Crystal  Functional  Remark  Migration barrier of the Au vacancy (along [1-10]) [eV]  Migration barrier of the Au vacancy (along [11-4]) [eV]  Migration barrier of the Au self-interstitial (along [1-10]) [eV]  Migration barrier of the Au self-interstitial (along [11-4]) [eV]
Au grain-boundary self-diffusion along the Σ9(221)[1-10] symmetric tilt boundary of fcc Au  RPBE  the same calculation in r2SCAN missed its lab check  0.28  0.43  0.31  0.34